With PBEsol, we obtain for Sn3GeTe3Se [R3m] (remark: doubtful) an energy of mixing from Sn3GeTe4 and Sn3GeSe4 in the R3m structure of 7.737 meV/atom.